{"formula": "RbNaNiO3", "sg": "C2/c", "xc": "r2SCAN meta-GGA", "largest atomic moment [μB]": 1.10, "magnetisation [T]": 0.00, "lead of parallel spins over the best other order [meV per magnetic atom]": -25}
{"formula": "Gd2Ir3Ga", "sg": "R-3m", "xc": "r2SCAN meta-GGA", "largest atomic moment [μB]": 7.08, "magnetisation [T]": 1.53, "size of the spin polarisation at Fermi level [%]": 5, "lead of parallel spins over the best other order [meV per magnetic atom]": 8}
{"formula": "radium cobalt molybdenum oxide Ra₂CoMoO₆", "sg": "Fm3̄m", "xc": "r²SCAN+U", "largest atomic moment [μB]": 2.66, "magnetisation [T]": 0.00, "lead of parallel spins over the best other order [meV per magnetic atom]": -7}
{"formula": "cesium sodium nickel oxide Cs₄NaNi₃O₈", "sg": "Amm2", "xc": "r2SCAN meta-GGA", "largest atomic moment [μB]": 0.93, "magnetisation [T]": 0.00}
{"formula": "rubidium silver palladium fluoride RbAgPd₂F₆", "sg": "R32", "xc": "HSE06 hybrid DFT", "largest atomic moment [μB]": 1.39, "magnetisation [T]": 0.00, "lead of parallel spins over the best other order [meV per magnetic atom]": -191}
{"formula": "GdAu6Cd", "sg": "Fm-3m", "xc": "r2SCAN meta-GGA", "largest atomic moment [μB]": 7.06, "magnetisation [T]": 0.00, "size of the spin polarisation at Fermi level [%]": 0.0, "lead of parallel spins over the best other order [meV per magnetic atom]": -3}
{"formula": "Li2CoTiO4", "sg": "P2/m", "xc": "r²SCAN+U", "largest atomic moment [μB]": 2.58, "magnetisation [T]": 0.00, "lead of parallel spins over the best other order [meV per magnetic atom]": -3}
{"formula": "HfCo₃ intermetallic", "sg": "Pm3̄m", "measured": "HfCo3 (C15, Fd-3m): saturation moment per atom 0.09 μB", "xc": "GGA-PBE", "largest atomic moment [μB]": 1.06, "magnetisation [T]": 0.61, "size of the spin polarisation at Fermi level [%]": 91, "lead of parallel spins over the best other order [meV per magnetic atom]": 32}